Computed values

Q: What does harmonic transition-state theory on r2SCAN+rVV10//rev-vdW-DF2 give for (CH3)2NNH2(ads) → CH3N(CH2)NH2(ads) + H(ads) on Ru(0001) at a CO precoverage of 9.8 nm⁻² (1.02 nm² cell) (remark: the same calculation in rev-vdW-DF2 missed its lab check on clean surfaces' barriers; the layer rearranges into a higher form than its reference, and a lower one may exist; any barrier to entering the layer is left out; may be too fast, as any rise to the separated fragments isn't counted)?
A: The log₁₀ of the reaction probability per gas-surface collision at 300 °C, without blocking by the layer is 0.0.

Task: estimate the harmonic transition-state theory on optB88-vdW//rev-vdW-DF2 result for the Si3H8* → SiH3SiHSiH3* + H* step on CsCl-type RuSi(110) with Ru/Si termination and a PF3 precoverage of 3.1 nm⁻² (0.97 nm² cell) (remark: the same calculation in rev-vdW-DF2 missed its lab check on clean surfaces' barriers).
Answer: log₁₀ of the reaction probability per gas-surface collision at 300 °C, without blocking by the layer 0.0

Task: estimate the harmonic transition-state theory on RPBE//rev-vdW-DF2 result for the reaction Si2Cl6* → 2 SiCl3* on Ni-terminated δ-Ni2Si(100) (axes b < a < c) precovered with 3.8 Cl per nm² (1.05 nm² cell) (remark: the barrier may be too high, as the path starts above the reactants' lowest state; the surface itself rearranges; the layer rearranges into a higher form than its reference, and a lower one may exist; any barrier to entering the layer is left out; only an estimate, as no saddle converged; may be too fast, as any rise to the separated fragments isn't counted).
Answer: log₁₀ of the reaction probability per gas-surface collision at 300 °C, without blocking by the layer -21.1

Task: estimate the harmonic transition-state theory on r2SCAN+rVV10//rev-vdW-DF2 result for HCOOH(ads) → CHOH(ads) + O(ads) on Mo(321) at a N(CH3)2 precoverage of 3.6 nm⁻² (1.11 nm² cell) (remark: the same calculation in rev-vdW-DF2 missed its lab check on clean surfaces' barriers; any barrier to entering the layer is left out).
Answer: log₁₀ of the reaction probability per gas-surface collision at 300 °C, without blocking by the layer 0.0

Task: estimate the harmonic transition-state theory on optB88-vdW//rev-vdW-DF2 result for the dissociation of adsorbed Co(CO)3(NO) into adsorbed Co(CO)2(NO) and CO on the Co/Si-terminated CoSi(100) surface bearing 6.8 Cl atoms per nm² (1.17 nm² cell) (remark: the same calculation in rev-vdW-DF2 missed its lab check on clean surfaces' barriers; the surface itself rearranges; the layer rearranges into a higher form than its reference, and a lower one may exist; may be too fast, as any rise to the separated fragments isn't counted).
Answer: log₁₀ of the reaction probability per gas-surface collision at 300 °C, without blocking by the layer -3.1

Task: estimate the harmonic transition-state theory on rev-vdW-DF2 result for the elementary step *H2O2 → 2 *OH on Ir(111) in the presence of 7.8 preadsorbed CO species per nm² (1.03 nm² cell) (remark: this method missed its lab check on clean surfaces' barriers; the layer rearranges into a higher form than its reference, and a lower one may exist; any barrier to entering the layer is left out).
Answer: log₁₀ of the reaction probability per gas-surface collision at 300 °C, without blocking by the layer -1.1

Q: What does harmonic transition-state theory on rev-vdW-DF2 give for the elementary step WOCl4* → WOCl3* + Cl* on the Si termination of tetragonal WSi2(112) at 12.1 nm⁻² O precoverage (1.24 nm² cell) (remark: this method missed its lab check on clean surfaces' barriers; the barrier may be far too high, as the path may not begin at the reactant's lowest pose; the surface itself rearranges; the layer rearranges into a higher form than its reference, and a lower one may exist; may include a further rebuilding of the surface; a lower path, on which other bonds change too, may exist)?
A: The log₁₀ of the reaction probability per gas-surface collision at 300 °C, without blocking by the layer is -8.4.

Q: What does harmonic transition-state theory on RPBE//rev-vdW-DF2 give for the reaction Cu(P(CH3)3)(acac)* → Cu(acac)* + P(CH3)3* on Al-terminated θ-CuAl2(001) precovered with 5.5 CH3 per nm² (1.83 nm² cell, acac: acetylacetonate) (remark: the saddle has no imaginary mode on a rigid slab; the surface itself rearranges; the layer rearranges into a higher form than its reference, and a lower one may exist; may be too fast, as any rise to the separated fragments isn't counted; further bonds break past the saddle)?
A: The log₁₀ of the reaction probability per gas-surface collision at 300 °C, without blocking by the layer is -31.8.

Q: What does harmonic transition-state theory on RPBE//rev-vdW-DF2 give for the SiH3–Cl bond-breaking step SiH3Cl* → SiH3* + Cl* on Si-terminated t-MoSi2(112) with 4.0 N(CH3)2 nm⁻² preadsorbed (1.24 nm² cell) (remark: the barrier may be too low, as DFT didn't follow the whole path)?
A: The log₁₀ of the reaction probability per gas-surface collision at 300 °C, without blocking by the layer is -22.2.

Task: estimate the harmonic transition-state theory on rev-vdW-DF2 result for the elementary step Ni(CH2CHCH2)2* → Ni(CH2CHCH2)* + CH2CHCH2* over the Al/Ni termination of NiAl(110) after deposition of 12.8 Al atoms per nm² (0.94 nm² cell) (remark: this method missed its lab check on clean surfaces' barriers; the surface itself rearranges; may be too fast, as any rise to the separated fragments isn't counted).
Answer: reactive sticking coefficient at 300 °C (log10) 0.0

Q: What does harmonic transition-state theory on rev-vdW-DF2 give for the reaction Al(C2H5)2(EtCp)* → Al(C2H5)(EtCp)* + C2H5* on Al/Ru-terminated RuAl(110) (remark: this method missed its lab check on barriers)?
A: The reactive sticking coefficient at 300 °C (log10) is 0.0.

Task: estimate the harmonic transition-state theory on optB88-vdW//rev-vdW-DF2 result for the dissociation step Rh(CH2CHCH2)(CO)2(ad) → Rh(CO)2(ad) + CH2CHCH2(ad) on Al/Rh-terminated RhAl(110) precovered with 15.8 × 10¹⁴ Rh atoms/cm² (1.01 nm² cell) (remark: the same calculation in rev-vdW-DF2 missed its lab check on clean surfaces' barriers; the saddle is mainly another motion than the bond's breaking; may be too fast, as any rise to the separated fragments isn't counted).
Answer: reactive sticking coefficient at 300 °C (log10) 0.0

Q: What does harmonic transition-state theory on r2SCAN+rVV10//rev-vdW-DF2 give for the dissociation of Rh(acac)3* into Rh(acac)2* and acac* on Rh(111) with 11.4 preadsorbed Al atoms per nm² (1.57 nm² cell, acac: acetylacetonate) (remark: the same calculation in rev-vdW-DF2 missed its lab check on clean surfaces' barriers; the layer has a lower arrangement that the search missed; the barrier may be far too high, as the path may not begin at the reactant's lowest pose; the search may have missed a lower arrangement of the layer; the path may rise further; only an estimate, as no saddle converged; the slab's lower magnetic state isn't used; may be too fast, as any rise to the separated fragments isn't counted; further bonds break past the saddle)?
A: The reactive sticking coefficient at 300 °C (log10) is -2.6.

Task: estimate the harmonic transition-state theory on optB88-vdW//rev-vdW-DF2 result for the reaction Si2H6* → 2 SiH3* on Si-terminated C54-TiSi2(111) precovered with 15.4 F per nm² (1.36 nm² cell) (remark: the same calculation in rev-vdW-DF2 missed its lab check on clean surfaces' barriers; the layer has a lower arrangement that the search missed; the surface itself rearranges; counts from the reactant's rearranged layer; the top may be too high, as its layer is in a higher form than the reactant's; may include a further rebuilding of the surface; only an estimate, as no saddle converged).
Answer: log₁₀ of the reaction probability per gas-surface collision at 300 °C, without blocking by the layer -24.8

Task: estimate the harmonic transition-state theory on rev-vdW-DF2 result for Si2H6* → SiH3SiH2* + H* on the Si-terminated CoSi2(111) surface with 1.8 PF3/nm² preadsorbed (1.12 nm² cell) (remark: this method missed its lab check on clean surfaces' barriers; the barrier may be far too high, as the top wasn't joined to the reactant; any barrier to entering the layer is left out; no saddle, as the path falls straight to the products).
Answer: log₁₀ of the reaction probability per gas-surface collision at 300 °C, without blocking by the layer -2.4

Q: What does harmonic transition-state theory on optB88-vdW//rev-vdW-DF2 give for SiH2I2* → SiHI2* + H* on Br-precovered, Si-terminated Mo3Si(110) (7.4 Br/nm²) (1.35 nm² cell) (remark: the same calculation in rev-vdW-DF2 missed its lab check on clean surfaces' barriers; the layer rearranges into a higher form than its reference, and a lower one may exist; any barrier to entering the layer is left out; only an estimate, as no saddle converged)?
A: The log₁₀ of the reaction probability per gas-surface collision at 300 °C, without blocking by the layer is -9.6.

Q: What does harmonic transition-state theory on r2SCAN+rVV10//rev-vdW-DF2 give for the reaction AlH3(N(CH3)3)* → AlH3* + N(CH3)3* on Al/Ir-terminated IrAl(110) precovered with 3.9 Al per nm² (1.02 nm² cell) (remark: the same calculation in rev-vdW-DF2 missed its lab check on clean surfaces' barriers; the barrier may be far too high, as the path may not begin at the reactant's lowest pose; only an estimate, as no saddle converged; may be too fast, as any rise to the separated fragments isn't counted)?
A: The reactive sticking coefficient at 300 °C (log10) is 0.0.

Q: What does harmonic transition-state theory on RPBE//rev-vdW-DF2 give for the reaction Ni(CO)4* → Ni(CO)3* + CO* on the Ni/Si termination of NiSi(111) precovered by N(CH3)2 at 2.6 per nm² (1.16 nm² cell) (remark: the layer rearranges into a higher form than its reference, and a lower one may exist; any barrier to entering the layer is left out; may be too fast, as any rise to the separated fragments isn't counted)?
A: The log₁₀ of the reaction probability per gas-surface collision at 300 °C, without blocking by the layer is -24.7.

Q: What does harmonic transition-state theory on RPBE//rev-vdW-DF2 give for Al(CH3)2Cl(ads) → Al(CH3)Cl(ads) + CH3(ads) on Al3Ta(110) (Al termination, F precoverage 15.1 nm⁻²) (1.4 nm² cell) (remark: the layer has a lower arrangement that the search missed; the saddle has no imaginary mode on a rigid slab; the surface itself rearranges; counts from the reactant's rearranged layer; the search may have missed a lower arrangement of the layer; may include a further rebuilding of the surface; any barrier to entering the layer is left out; may be too fast, as any rise to the separated fragments isn't counted)?
A: The log₁₀ of the reaction probability per gas-surface collision at 300 °C, without blocking by the layer is -19.1.

Task: estimate the harmonic transition-state theory on RPBE//rev-vdW-DF2 result for the reaction Pt(CH3)3(Cp)* → Pt(CH3)3* + (Cp)* on Si-terminated PtSi(011) (axes b < a < c) precovered with 15.8 Si per nm² (1.58 nm² cell) (remark: the search may have missed a lower arrangement of the layer; DFT didn't follow the whole path; may be too fast, as any rise to the separated fragments isn't counted).
Answer: reactive sticking coefficient at 300 °C (log10) -16.5

Task: estimate the harmonic transition-state theory on r2SCAN+rVV10//rev-vdW-DF2 result for the reaction Si3H8* → SiH3SiHSiH3* + H* on Si-terminated TaSi2(10-12) precovered with 3.9 N(CH3)2 per nm² (1.53 nm² cell) (remark: the same calculation in rev-vdW-DF2 missed its lab check on clean surfaces' barriers; the saddle has no imaginary mode on a rigid slab; the layer rearranges into a higher form than its reference, and a lower one may exist; the saddle is mainly another motion than the bond's breaking).
Answer: log₁₀ of the reaction probability per gas-surface collision at 300 °C, without blocking by the layer -9.7